formula	system	functional	remark	⁷¹Ga NMR quadrupolar coupling parameter C_Q [MHz]	ηQ
a-In-Ga-O (cation ratio In:Ga = 1:5)	Ga atom (bonded to 5 O; 3.90 Å from the defect) at an O vacancy holding two H (charge 0; as two H on metals; the missing O was bonded to 3 Ga; nearest metals Ga at 1.9 Å, Ga at 2.0 Å, Ga at 2.1 Å, Ga at 3.7 Å and Ga at 3.9 Å)	DFT-r2SCAN	such values missed their lab check; a learned potential made the glass	-25.5	0.55
a-In–Ga–Zn–O with cation ratio In:Ga:Zn = 1:4:1	Ga atom (neighbours O at 1.94, 1.95, 1.99, 2.13 and 2.14 Å; H at 1.66 Å; nearest metal Zn at 2.63 Å; 1.66 Å from the defect) at an O vacancy holding two H (charge 0; as two H on metals; the missing O was bonded to 3 Ga and 1 Zn; nearest metals Ga at 1.7 Å, Ga at 2.0 Å, Ga at 2.4 Å, Zn at 2.7 Å and Ga at 3.5 Å)	HSE06 on r2SCAN geometries	such values missed their lab check; a learned potential made the glass	-18.9	0.46